DFT (PBE) gives a neutral vacant oxygen site (3-fold site) in gold oxide (Au₂O₃) [Fdd2] (supercell size: 30 atoms) an average outward movement of the atoms coordinating the defect site of -0.082 angstrom and a largest host-atom relaxation distance of 0.806 angstrom.